Computed values

| formula | space group | system | method | result |
|---|---|---|---|---|
| TaWMo₂S₈ | P3m1, #156 | +1% (0001) biaxial strain | rVV10 | lowest optical phonon at the zone centre (negative if imaginary) 16.35 cm⁻¹ |
| TaNbCuAl3 | R3m | +1% uniaxial strain along [1-100] | PET-MAD-S 1.6 (machine-learned potential) | lowest optical phonon at the zone centre (negative if imaginary) 113.5 cm⁻¹ |
| YIrNiP₂ | I-4m2, #119 | - | DFT-PBEsol | lowest optical phonon at the zone centre (negative if imaginary) 56.12 cm⁻¹; resistivity from phonons at 300 K (in the basal plane) 85.16 μΩ cm; resistivity from phonons at 300 K (along c) 33.23 μΩ cm; electron-phonon coupling constant λ 0.937; electrons' mean free path at 300 K 3.112 nm |
| LaAg₂Ga₂ | I4/mmm, #139 | - | PET-OMat-S (machine-learned potential) | lowest optical phonon at the zone centre (negative if imaginary) 50.42 cm⁻¹ |
| HfAu₂Cu | P4/mmm, #123 | - | DFT-r2SCAN | lowest optical phonon at the zone centre (negative if imaginary) 74.65 cm⁻¹ |
| YSi2NbO8 | I-4m2 | - | DFT-r2SCAN | lowest optical phonon at the zone centre (negative if imaginary) 117.4 cm⁻¹; mean lattice thermal conductivity at 300 K 13.21 W/(m K); lattice thermal conductivity across the c axis at 300 K 12.49 W/(m K); lattice thermal conductivity along the c axis at 300 K 14.63 W/(m K); mean lattice thermal conductivity at 300 K with a single isotope of each element 13.23 W/(m K) |
| LiSc₂NbO₆ | R3, #146 | +1.5% (0001) biaxial strain | DFT-HSE06 | lowest optical phonon at the zone centre (negative if imaginary) 153.5 cm⁻¹ |
| Ga4NSb3 | Pmm2 | - | HSEsol | lowest optical phonon at the zone centre (negative if imaginary) -52.68 cm⁻¹ |
| Ti₆ZnGa | Pm-3, #200 | - | DFT-HSE06 | lowest optical phonon at the zone centre (negative if imaginary) 149.4 cm⁻¹ |
| MgZrCo | Cmcm, #63 | - | PET-OMat-S (machine-learned potential) | lowest optical phonon at the zone centre (negative if imaginary) 91.88 cm⁻¹ |
| HgZn₄STe₄ | R3m, #160 | ε_[1-100] = -0.5%, uniaxial | DFT-r2SCAN | lowest optical phonon at the zone centre (negative if imaginary) 18.83 cm⁻¹ |
| Au₃AgZn₄ | R-3m, #166 | pressurized to 10 GPa | DFT-r2SCAN | lowest optical phonon at the zone centre (negative if imaginary) 54.10 cm⁻¹ |
| La2CCl2 | P-3m1 | on the lattice of Gd2CCl2 | rVV10 | lowest optical phonon at the zone centre (negative if imaginary) -229.9 cm⁻¹ |
| CsKHgO₂ | I4mm, #107 | - | SevenNet-l3i5+D3(BJ) (machine-learned potential) | lowest optical phonon at the zone centre (negative if imaginary) 44.03 cm⁻¹ |
| MgCd₃Hg₂S₆ | P3m1, #156 | ε_[11-20] = +1.6%, uniaxial | B3LYP | lowest optical phonon at the zone centre (negative if imaginary) 23.68 cm⁻¹ |
| Ti₂Cr | Cmcm, #63 | pressurized to 8 GPa | DFT-r2SCAN | lowest optical phonon at the zone centre (negative if imaginary) 117.5 cm⁻¹ |
| Ta₂NbMo₃ | R-3m, #166 | - | PET-OMAD-S (machine-learned potential) | lowest optical phonon at the zone centre (negative if imaginary) 119.2 cm⁻¹ |
| In3Ga2AsSb4 | R3m | -0.75% uniaxial strain along [0001] | SOGGA | lowest optical phonon at the zone centre (negative if imaginary) 25.39 cm⁻¹ |
| AcCuSeO₆ | P312, #149 | keeping the AcCuTeO₆ lattice | DFT-HSE06 | lowest optical phonon at the zone centre (negative if imaginary) 89.56 cm⁻¹ |
| K₂RbSc₃Se₆ | Cm, #8 | - | DFT-PBEsol | lowest optical phonon at the zone centre (negative if imaginary) 78.90 cm⁻¹; mean electronic relative permittivity 6.683; long-wavelength refractive index (mean over directions) 2.585 |
| CsBeAs | C2/m, #12 | - | DFT-r2SCAN | lowest optical phonon at the zone centre (negative if imaginary) 36.51 cm⁻¹; mean electronic relative permittivity 5.431; long-wavelength refractive index (mean over directions) 2.330 |
| WPtRh | I4mm, #107 | - | MACE-MPA-0 (machine-learned potential) | lowest optical phonon at the zone centre (negative if imaginary) 101.3 cm⁻¹ |
| CuAgIn₄ | P4/mmm, #123 | keeping the AuAgIn₄ lattice | SevenNet-l3i5 (machine-learned potential) | lowest optical phonon at the zone centre (negative if imaginary) 45.39 cm⁻¹ |
| TiTa₄ | R-3m, #166 | - | DFT-PBEsol | lowest optical phonon at the zone centre (negative if imaginary) 92.02 cm⁻¹ |
| Cu₂Sc₂SeSTe₂ | C2, #5 | keeping the Cu₂Ga₂SeSTe₂ lattice | MACE-MPA-0+D3(BJ) (machine-learned potential) | lowest optical phonon at the zone centre (negative if imaginary) 44.34 cm⁻¹ |
| Fe₈Ga | I4/mmm, #139 | - | PET-OMat-S (machine-learned potential) | lowest optical phonon at the zone centre (negative if imaginary) 109.7 cm⁻¹ |
| V₂MoAl | Ama2, #40 | - | DFT-PBEsol | lowest optical phonon at the zone centre (negative if imaginary) 110.1 cm⁻¹ |
| Pt2PdCu3 | P4/mmm | - | DFT-PBEsol | lowest optical phonon at the zone centre (negative if imaginary) 67.86 cm⁻¹ |
| Cs₂CdO₂ | I4/mmm, #139 | - | DFT-PBEsol | lowest optical phonon at the zone centre (negative if imaginary) 48.36 cm⁻¹ |
| Ga₄NP₂As | I-42m, #121 | sheared by +1.8% between the [110] and [001] axes | DFT-PBEsol | lowest optical phonon at the zone centre (negative if imaginary) 97.94 cm⁻¹ |
| FrOsF₆ | R-3m, #166 | -1% (10-10) biaxial strain | DFT-r2SCAN | lowest optical phonon at the zone centre (negative if imaginary) -37.06 cm⁻¹ |
| Ti₂MnIr₂CuGa₂ | P-4m2, #115 | - | MACE-MPA-0 (machine-learned potential) | lowest optical phonon at the zone centre (negative if imaginary) 67.00 cm⁻¹ |